First-principles data

Tl2TiGe3O9 in P63/m by r2SCAN → electron density of states mass 2.5 m_e, effective density of conduction states at 300 K 9.7e+19 per cm³, distance to the next conduction band 0.08 eV, hole mass 1.2 m_e, hole density of states mass 2.8 m_e, effective density of valence states at 300 K 1.2e+20 per cm³
As1 Cd1 F1 O2 in #11 by r2SCAN → electron density of states mass 1.0 m_e, effective density of conduction states at 300 K 2.5e+19 per cm³, distance to the next conduction band 2.24 eV, hole mass 1.5 m_e, hole density of states mass 1.9 m_e, effective density of valence states at 300 K 6.4e+19 per cm³
Al1 H6 Mg1 Rb1 in #74 by r2SCAN → electron density of states mass 0.46 m_e, effective density of conduction states at 300 K 7.8e+18 per cm³, distance to the next conduction band 1.10 eV, hole mass 1.1 m_e, hole density of states mass 1.4 m_e, effective density of valence states at 300 K 4e+19 per cm³
O7 Rb2 Tl4 in #162 by r2SCAN → electron density of states mass 0.19 m_e, effective density of conduction states at 300 K 2.1e+18 per cm³, distance to the next conduction band 3.00 eV, hole mass 3.0 m_e, hole density of states mass 7.0 m_e, effective density of valence states at 300 K 4.6e+20 per cm³
KErW2O8 in C2/c by r2SCAN → electron density of states mass 6.3 m_e, effective density of conduction states at 300 K 4e+20 per cm³, distance to the next conduction band 0.14 eV, hole mass 5.4 m_e, hole density of states mass 8.6 m_e, effective density of valence states at 300 K 6.4e+20 per cm³
Ga2 O7 Si1 Sr2 in #4 by r2SCAN → electron density of states mass 0.42 m_e, effective density of conduction states at 300 K 6.9e+18 per cm³, distance to the next conduction band 2.14 eV, hole mass 7.8 m_e, hole density of states mass 8.0 m_e, effective density of valence states at 300 K 5.7e+20 per cm³
Cl4 K1 Mg1 Na1 in #11 by r²SCAN+rVV10 → electron density of states mass 0.43 m_e, effective density of conduction states at 300 K 7.1e+18 per cm³, distance to the next conduction band 1.60 eV, hole mass 2.4 m_e, hole density of states mass 6.8 m_e, effective density of valence states at 300 K 4.4e+20 per cm³
Cs2 Se1 Si1 Te2 in #12 by r²SCAN+rVV10 → electron density of states mass 1.4 m_e, effective density of conduction states at 300 K 4e+19 per cm³, distance to the next conduction band 0.46 eV, hole mass 1.8 m_e, hole density of states mass 3.9 m_e, effective density of valence states at 300 K 1.9e+20 per cm³
Cs1 F6 Sc1 Zn1 in #74 by r2SCAN → electron density of states mass 2.9 m_e, effective density of conduction states at 300 K 1.3e+20 per cm³, distance to the next conduction band 0.00 eV, hole mass 3.3 m_e, hole density of states mass 5.5 m_e, effective density of valence states at 300 K 3.2e+20 per cm³
PbNi(SO4)2 in C2/m by r²SCAN+U → electron density of states mass 8.0 m_e, effective density of conduction states at 300 K 5.7e+20 per cm³, distance to the next conduction band of its spin 0.04 eV, hole mass 4.6 m_e, hole density of states mass 5.0 m_e, effective density of valence states at 300 K 2.8e+20 per cm³
K2 N4 Np1 Pa1 in #10 by r2SCAN → electron density of states mass 3.9 m_e, effective density of conduction states at 300 K 1.9e+20 per cm³, distance to the next conduction band of its spin 0.03 eV, distance to the conduction bottom of the other spin 0.36 eV, hole mass 9.3 m_e, hole density of states mass 7.3 m_e
CuMn2(PO4)2 in P-1 by r²SCAN+U → electron density of states mass 8.4 m_e, effective density of conduction states at 300 K 6.1e+20 per cm³, distance to the next conduction band of its spin 3.15 eV, distance to the conduction bottom of the other spin 2.83 eV, hole mass 2.6 m_e, hole density of states mass 2.9 m_e
Bi2 Cs2 In1 Rb1 in #72 by r²SCAN+rVV10 → electron density of states mass 0.12 m_e, effective density of conduction states at 300 K 1.1e+18 per cm³, distance to the next conduction band 0.71 eV, hole mass 1.2 m_e, hole density of states mass 1.8 m_e, effective density of valence states at 300 K 6.2e+19 per cm³
C9H15NO in #4 by r²SCAN+rVV10 → electron density of states mass 3.3 m_e, effective density of conduction states at 300 K 1.5e+20 per cm³, distance to the next conduction band 0.41 eV, hole mass 10 m_e, hole density of states mass 11 m_e, effective density of valence states at 300 K 9.2e+20 per cm³
N8 Sr4 Th3 Zr1 in #166 by r2SCAN → electron density of states mass 0.76 m_e, effective density of conduction states at 300 K 1.7e+19 per cm³, distance to the next conduction band 0.00 eV, hole mass 0.70 m_e, hole density of states mass 1.3 m_e, effective density of valence states at 300 K 3.6e+19 per cm³
GeAt2 in R-3m by r²SCAN+rVV10 → electron density of states mass 0.22 m_e, effective density of conduction states at 300 K 2.6e+18 per cm³, distance to the next conduction band 0.89 eV, hole mass 0.94 m_e, hole density of states mass 2.5 m_e, effective density of valence states at 300 K 9.7e+19 per cm³